{"formula": "MoSbTi", "sg": "I4/mmm, No. 139", "xc": "r2SCAN meta-GGA", "bulk modulus [GPa]": 107}
{"formula": "Na8GdGa6Ge5O24(CH4)(BH4)", "sg": "P2", "xc": "r2SCAN meta-GGA", "bulk modulus [GPa]": 33}
{"formula": "Sc17Co8Ga7", "sg": "Fm-3m", "xc": "r2SCAN meta-GGA", "bulk modulus [GPa]": 88}
{"formula": "potassium molybdate(VI)", "sg": "C2/m, No. 12", "xc": "r²SCAN+rVV10", "bulk modulus [GPa]": 35}
{"formula": "MnSiTh", "sg": "P4/nmm, No. 129", "xc": "r2SCAN meta-GGA", "bulk modulus [GPa]": 90}
{"formula": "RbHf5N6", "sg": "P63/mmc", "xc": "r2SCAN meta-GGA", "bulk modulus [GPa]": 189}
{"formula": "Li3Y4Mg29", "sg": "P3m1", "xc": "r2SCAN meta-GGA", "bulk modulus [GPa]": 36}
{"formula": "Pd16Si7Ta6", "sg": "Fm-3m, No. 225", "xc": "r2SCAN meta-GGA", "bulk modulus [GPa]": 218}